## α-quartz SiO<sub>2</sub>(0001) with a geminal silanol density of 9.7 nm⁻², etch step (*O)SiCl3 + HCl(g) + H2O(g) → *OH + H2O(g) + SiCl4(g) (HCl breaking the last Si-O back bond, with H2O as the proton's relay; once the site has reacted with 1 HCl), 1.44 nm² surface cell
r2SCAN+rVV10 results
ΔE<sub>ZPE</sub> of the transition state vs. separated reactants: 0.04 eV
ZPE correction to the reaction energy (separated reactants → separated products): 0.11 eV